DFT results

Crystal & Case & Method & Remark & Shortest interfacial O-Hf bond, adsorbate O to substrate Hf [angstrom] & Largest Δr(S–C) upon adsorption [angstrom] & Largest Δr(C–O) upon adsorption [angstrom] \\
\hline
COS adsorbate on a fluorinated m-HfO$_2$($\bar{1}$11) slab, 18.3 F atoms/nm² & coverage 0.76 per nm², intact & r2SCAN+rVV10 & the surface is metastable, as it has a lower form; a bond of the surface opens & 2.51 & -0.022 & 0.016 \\